Calculated properties

GaAlN2 (space group Cm), Zn substituting for Ga (site 1 of 2), 1 in 8 by SevenNet-l3i5 (machine-learned potential) => substitution energy 2.02 eV
BaCu2As2, film, in (101) orientation,, about 8 Å thick, orientation given in the ordered crystal's axes, with phosphorus in place of the outermost arsenic by PBEsol => mean distance to the nearest neighbour 2.483 Å, height between the outermost atoms 6.293 Å, distance from a replaced site to the nearest atom of the rest of the film 2.230 Å
NiSi2 (space group P-3m1), (0001)-oriented surface, d_slab = 15.9 Å by PBE => density of states within about 0.2 eV of the Fermi level 0.433 states/eV per atom
SnO2 (space group P3221), (0001)-oriented surface, d_slab = 12.8 Å by PET-OMat-S+D3(BJ) (machine-learned potential) => surface energy 0.67 J/m2
Hf3ZrS7Se (space group P1), Y_Hf center (site 2 of 3), site fraction 1/6 by PET-OMat-S (machine-learned potential) (remark: doubtful: it includes the strain energy of another functional's geometry) => substitution energy 0.55 eV
Sn2GeSi (space group P-4m2), Si_Ge^{×} center, 32-atom simulation cell, with respect to the elemental phases by PET-MAD-S 1.6 (machine-learned potential) => formation energy 0.28 eV
Zn6SeTe5 (space group C2), (100) surface, 6.4 Å film by HSE06@PBE => theoretical smallest direct gap 2.314 eV
Sn3Si5 (space group R3m), neutral Si vacancy (site 3 of 5), 32-atom cell, Si-rich by optB88-vdW (remark: doubtful: it includes the strain energy of another functional's geometry) => formation energy 2.11 eV
PdSn4 (space group Ccce), (110)-oriented surface, d_slab = 8.6 Å by r²SCAN => work function 4.29 eV
SnPtSe4 (space group C2/m) by rev-vdW-DF2 => volume 23.9 Å³/atom
W, O_i^{×} center, 32-atom simulation cell, with respect to the elemental phases by PBE => formation energy 0.89 eV
VSnSe4 (space group P2/m), free-standing 2D crystal, 2-layer stack by PBE+D3(BJ) => cleavage energy 0.48 J/m2